Simulation summary

The initial uptake of bis(cyclopentadienyl)dimethylhafnium after the inhibitor trimethoxy(propyl)silane (100 Pa; a layer with a one-molecule gap in each cell wherever it stays) on bare copper(111) versus amorphous HfO2, OH coverage 6.7 nm⁻² (precursor pressure at the surface 10 Pa) was studied in transition-state theory on optB88-vdW//r²SCAN+rVV10 (no better than guessing on published processes) (remark: r2SCAN+rVV10 missed its lab check on sticking probabilities; first steps on ideal surfaces, not a film's selectivity; one patch of a glass that a learned potential made; the limits are for a further step that takes 1 s or no time; this approach missed its lab check on selectivity), where its lower bound on the orders of magnitude by which uptake is faster on Cu(111) than on HfO2 at 150 °C equals -11.8 and its orders of magnitude by which uptake on Cu(111) is faster than on HfO2 at 150 °C, upper limit equals 2.2.